Calculated properties

[optB86b-vdW] AuGeTe (space group Pmn21): volume = 25.6 Å3/atom
[r2SCAN meta-GGA] Tb2MnSe4 (space group Fd-3m): bulk modulus K = 58 GPa
[r2SCAN meta-GGA] lithium ruthenium oxide (LiRuO3) (space group R3c, #161): modulus of rigidity = 99 GPa, Young's modulus = 247 GPa
[HSE06 hybrid DFT] Ag2HgSiSe4 (space group I-42m, #121): highest Γ-point phonon frequency without LO–TO splitting (HSE06) = 416 cm^-1
[HSE06 hybrid DFT] In4SnSe8 (space group R3m): HSE06 Fermi surface complexity factor for electrons = 0.9, HSE06 conduction-band effective mass in the light-mass direction = 0.09 m0, maximum eigenvalue of the electron effective mass tensor at the HSE06 level = 0.10 m0, minimum vertical separation between the two lowest conduction bands near the CBM (HSE06) = 0.73 eV, assured Nv*K* for electrons (HSE06) = 0.9, assured m*_DOS,e (HSE06) = 0.08 m0
[r2SCAN meta-GGA] praseodymium nickel germanide (Pr3Ni4Ge4) (space group Immm, #71): volume = 18.8 Å3/atom
[r2SCAN meta-GGA] TbNbRu2 intermetallic (space group P4/mmm, #123): bulk modulus K = 169 GPa
[r2SCAN+rVV10] La2N2S (space group C2/c, #15): volume = 18.9 Å3/atom
[HSE06 hybrid DFT] samarium thallium telluride (Sm2TlTe) (space group Fm-3m, #225) (remark: 4f levels left out): calculated band-gap energy = 0.00 eV
[r2SCAN meta-GGA] silver copper gallium oxide (AgCuGa2O4) (space group P-6m2, #187), (10-10)-oriented surface: surface energy per unit area = 0.88 J/m²
[HSE06 hybrid DFT] magnesium tin oxide (MgSn2O5) (space group Cmcm, #63) (remark: with a line 85% as strong at 603 cm⁻¹): position of the strongest IR peak (HSE06) = 416 cm^-1
[a calculation of the electrons' pair interaction (RPA screening on LDA's bands)] Ga4Se3S2 (space group C2/m, #12): electron-electron repulsion parameter μ = 0.16
[r2SCAN+rVV10] Nb3Al2 (space group P4/mbm): ħω_p,a = 2.80 eV, plasma frequency along the b axis = 2.80 eV, c-axis plasma energy ħω_p = 4.80 eV, intraband plasma frequency maximised over crystal directions = 4.80 eV
[r2SCAN+U] schafarzikite-type NiSb2O4: maximum atomic magnetic moment μ_max = 1.70 μ_B, saturation magnetization = 0.00 T, FM stabilisation energy against the most favourable competing order = -6 meV per magnetic atom
[r2SCAN+U] geikielite (MgTiO3) (space group R-3, #148), (10-14)-oriented surface: surface energy per unit area = 1.17 J/m²
[r2SCAN meta-GGA] Tb2Al intermetallic (space group Pnma, #62), (210)-oriented surface: surface energy per unit area = 1.13 J/m²